We ran HSE06 ΔSCF on r2SCAN+rVV10 geometries on an N atom (bonded to 2 H and C, and to Si of the surface; donating an H bond to N) of intact adsorbed BuNH2 on amorphous Si3N4 with 4.3 NH2 and 4.3 NH per nm² (coverage 0.86 per nm²) (remark: its lab check passed, but had no case like this; one small patch, and a learned potential made the glass; the surface is metastable, as it has a lower form; a bond of the surface opens) and found that its binding energy E_b of the nitrogen 1s level with respect to the vacuum level of the surface without adsorbates (calibrated to one measured line) is 405.53 eV and its E_B(N 1s) − E_B(substrate N 1s) is 4.46 eV. When an N atom (in C10H31N5Ta; bonded to H, 2 C and Ta) of reacted Ta(NMe2)5 (turned into C10H31N5Ta (with H from the slab, on O)) on a-SiO2 functionalized with OH at 4.1 groups/nm² (θ = 0.69 nm⁻²) is calculated with HSE06 ΔSCF on r2SCAN+rVV10 geometries (remark: its lab check passed, but had no case like this; one small patch, and a learned potential made the glass; the surface is metastable, as it has a lower form; other products may be lower), the binding energy E_b of the nitrogen 1s level with respect to the vacuum level of the surface without adsorbates (calibrated to one measured line) is 405.02 eV. We ran r2SCAN ΔSCF on an N atom (bonded to 6 Ti at 1.97 to 2.55 Å; 2.2 Å from the defect's centre; 1.9 Å into the electrode from the electrode's outer plane) at interstitial O (3.2 Å into the electrode from the electrode's outer plane) in a stack of TiN(001)/a-Al2O3/TiN(001) MIM structure with 5.2 added oxygen atoms per nm² (remark: atoms' shifts narrowly missed their lab check; one small model of the interface; the stack has a lower, rebuilt form) and found that its E_B(N 1s) relative to E_F, calibrated to one measured peak is 396.37 eV and its N 1s CLS vs. the average BE in the defect-free electrode interior is -0.92 eV. When a surface N atom (bonded to 2 H and Al, and to Al of the adsorbate; donating 2 H bonds to N; level with the adsorbate-free surface's top heavy atom) beside the adsorbed product of the step N-H* + AlCl3 → N-AlCl2* + HCl on (10-10) surface of AlN with one NH2 group bound to each outermost aluminum atom and one hydrogen atom to each outermost nitrogen atom (θ = 1.08 nm⁻²) is calculated with PBEsol ΔSCF on r2SCAN+rVV10 geometries (remark: its lab check passed, but had no case like this; the product may have lower forms), the binding energy E_b of the nitrogen 1s level with respect to the vacuum level of the surface without adsorbates (calibrated to one measured line) is 402.79 eV and the E_B(N 1s) − E_B(substrate N 1s) is 1.85 eV. When an N atom (in C9H17HfN2O3; bonded to 2 C and Hf, and to Hf of the surface; one of 2 alike) of the adsorbed product of the step O-Hf(C5H5)(NMe2)2* + O3 → O-Hf(NMe2)2(C5H5O3)* (earlier: HfCp(NMe2)3 binds at O-H and loses NMe2 as HNMe2) on hydroxylated monoclinic HfO2(-111) surface (2.3 terminal OH/nm², 2.3 bridging OH/nm²) (θ = 0.76 nm⁻²) is calculated with PBEsol ΔSCF on r2SCAN+rVV10 geometries (remark: its lab check passed, but had no case like this; the product may have lower forms), the binding energy E_b of the nitrogen 1s level with respect to the vacuum level of the surface without adsorbates (calibrated to one measured line) is 403.19 eV. When an N atom (bonded to 2 H and C, and to Si of the surface) of intact adsorbed MeNH2 on bare Si(100) p(2×2) surface with tilted dimers (θ = 0.85 nm⁻²) is calculated with r2SCAN ΔSCF on r2SCAN+rVV10 geometries, the binding energy E_b of the nitrogen 1s level with respect to the vacuum level of the surface without adsorbates (calibrated to one measured line) is 406.60 eV. When an N atom (in C12H31N4W; bonded to C and W; one of 2 alike) of reacted W(NtBu)2(NMe2)2 (turned into C12H31N4W (with H from the slab, on O)) on amorphous Al2O3 with 7.2 OH per nm² (coverage 0.45 per nm²) is calculated with PBEsol ΔSCF on r2SCAN+rVV10 geometries (remark: its lab check passed, but had no case like this; one small patch, and a learned potential made the glass; the surface is metastable, as it has a lower form; other products may be lower), the binding energy E_b of the nitrogen 1s level with respect to the vacuum level of the surface without adsorbates (calibrated to one measured line) is 402.76 eV. We ran PBEsol ΔSCF on r2SCAN+rVV10 geometries on an N atom (bonded to 2 C and Sn, and to Ru of the surface; one of 2 alike) of intact adsorbed Sn(NMe2)4 on Ru(0001) with a quarter monolayer of atomic oxygen adsorbed at hcp hollows in a (2×2) arrangement (θ = 0.99 nm⁻²) (remark: its lab check passed, but had no case like this; at best metastable, as a reacted form is lower; a bond of the surface opens) and found that its E_B(N 1s) (E_F = 0, calibrated to one experimental line) is 397.59 eV. When an N atom (in C2H7InNO; bonded to 2 C and In, and to Ga of the surface) of the adsorbed product of the step O-In(NMe2)2* + H2O → O-In(NMe2)(OH)* + HNMe2 (earlier: In(NMe2)3 monomer binds at O-H and loses NMe2 as HNMe2) on a-InGaZnO4 functionalized with OH at 6.9 groups/nm² (θ = 0.86 nm⁻²) is calculated with HSE06 ΔSCF on r2SCAN+rVV10 geometries (remark: its lab check passed, but had no case like this; one small patch, and a learned potential made the glass; the surface is metastable, as it has a lower form; the product may have lower forms), the binding energy E_b of the nitrogen 1s level with respect to the vacuum level of the surface without adsorbates (calibrated to one measured line) is 403.91 eV. We ran r2SCAN ΔSCF on r2SCAN+rVV10 geometries on a surface N atom (bonded to 6 Ti; 2.2 Å below the surface's top heavy atom; one of 12 alike) of TiN(111), with a full layer of O in the places of the next N (remark: its lab check passed, but had no case like this; an idealized termination) and found that its E_B(N 1s) (E_F = 0, calibrated to one experimental line) is 397.15 eV, its E_B(N 1s) − E_B(substrate N 1s) is -0.07 eV, its N 1s initial-state shift vs. the substrate line is -0.09 eV and its N 1s core-level shift from the substrate line (final-state part only) is 0.02 eV. We ran LAK ΔSCF on r2SCAN geometries on an N atom (bonded to 6 Ti at 2.09 to 2.15 Å; 3.0 Å from the defect's centre; 2.1 Å into the electrode from the electrode's outer plane) at an N vacancy (4.2 Å into the electrode from the electrode's outer plane) in a stack of amorphous HfO2 between TiN(001) electrodes (remark: atoms' shifts narrowly missed their lab check; one small model of the interface; the stack has a lower, rebuilt form) and found that its E_B(N 1s) relative to E_F, calibrated to one measured peak is 397.23 eV and its N 1s CLS vs. the average BE in the defect-free electrode interior is 0.17 eV. When an N atom (bonded to 2 C and Hf; one of 2 alike) of intact adsorbed Hf(NMe2)4 on Mo(110) surface with a 1/2 ML (2×1) oxygen overlayer in threefold sites (θ = 0.89 nm⁻²) is calculated with PBEsol ΔSCF on r2SCAN+rVV10 geometries (remark: its lab check passed, but had no case like this; partly dissociated, with a bond stretched by over 18%; at best metastable, as a reacted form is lower; the hole is probably overscreened in this small cell), the E_B(N 1s) (E_F = 0, calibrated to one experimental line) is 398.13 eV. When an N atom (in C6H18HfN3; bonded to 2 C and Hf, and to Ir of the surface; one of 2 alike) of the adsorbed product of the step Hf(NMe2)4 → Hf(NMe2)3* + NMe2* on bare (111)-oriented iridium surface (θ = 0.98 nm⁻²) is calculated with r2SCAN ΔSCF on r2SCAN+rVV10 geometries (remark: its lab check passed, but had no case like this; the product may have lower forms), the E_B(N 1s) (E_F = 0, calibrated to one experimental line) is 398.59 eV.